Calculated properties

gaseous dimethylcadmium (CdMe2), Cd atom (bonded to 2 C), molecule in vacuo by r2SCAN ΔSCF on r2SCAN+rVV10 geometries (remark: its lab check passed, but lacked some of these elements; its calibration, in a metal, may not carry over) => Cd 3d5/2 binding energy (referenced to the vacuum level, calibrated to one measured line) 411.73 eV